Simulation summary

compound & symmetry & case & functional & ⟨dNN⟩ [angstrom] & slab thickness d between the centres of the outermost atoms [angstrom] & minimum distance between any two atoms [angstrom] \\
\hline
Hg2SSe & P3m1 & (11-20) surface, 8.7 Å film & GGA-PBE & 2.549 & 7.147 & 2.504 \\
(100) rutile MoO2 surface & - & 7.0 Å film & GGA-PBE & 1.944 & 6.653 & 1.919 \\
(10-10) La1 Y1 surface & R-3m, #166 & 4.2 Å film & GGA-PBE & 3.478 & 2.894 & 3.316 \\
(11-20) Al1 In1 N4 Sc2 surface & P3m1, #156 & 3.5 Å film & GGA-PBE & 1.943 & 2.166 & 1.815 \\